Calculated properties

## rhombohedral Au3VSSe3 (R3m)
r2SCAN meta-GGA results
volume per atom: 26 Å³/atom

## rhombohedral Sc4Zn3Ga (R-3m)
HSE06 hybrid DFT results
theoretical band-gap energy: 0.0 eV

## Hf3V2In (Cmmm)
HISS results
lowest zone-centre optic mode frequency (negative when imaginary): 46.93 1/cm

## ZrTi2Pd (P4/mmm)
r2SCAN meta-GGA results
volume per atom: 18 Å³/atom

## TlRbSe (F-43m)
PBEsol+D3(BJ) results
hole effective mass m_h* harmonically averaged over directions: 0.978 m_0

## monoclinic SrZrSi2O7 (C2), +2% (001) biaxial strain
GGA-PBEsol results
static ε_r: 14

## rhombohedral Cd5Sn3Se8 (R-3m), +1.5% (0001) biaxial strain
r2SCAN meta-GGA results
remark: without LO-TO splitting
highest optical phonon frequency at Γ: 152 1/cm

## hexagonal CuMgAs (P6_3mc)
LAK results
remark: doubtful: it includes the strain energy of another functional's geometry
ΔH_f: -0.4 eV per atom